First-principles data

Within r²SCAN on HSE06 geometries, Nb_{Zr}-Mg_{Zr} in m-ZrO2 (charge -2, spin 1/2, about C1 symmetry, nucleus: Nb with 7 O at 1.99 to 2.28 Å, part of the defect and with the most spin) (remark: not checked against measurements) is found to have a quadrupole coupling eQVzz/h of ⁹³Nb of 116 MHz.